{"formula": "ZnSnN2", "sg": "R3m", "xc": "GGA-PBE", "remark": "doubtful: it includes the strain energy of another functional's geometry", "formation energy from the elements [eV per atom]": 0.2}